DFT results

LiNbRhIn (space group F-43m); r2SCAN; density: 8.39 g/cm³; energy above competing phases: -24 meV/atom; cohesive energy: 4.41 eV/atom
orthorhombic CuLaGeTe₂Se (space group Cmcm, #63); r²SCAN+rVV10; density: 6.68 g/cm³; energy above competing phases: 112 meV/atom; cohesive energy: 4.22 eV/atom
hexagonal ScCsO₂ (space group P6₃/mmc, #194); r²SCAN+rVV10; energy of formation: -2.89 eV/atom
monoclinic MoHg₂Te₂O₈ (space group C2/c, #15); r2SCAN; net moment: 0.00 μB/atom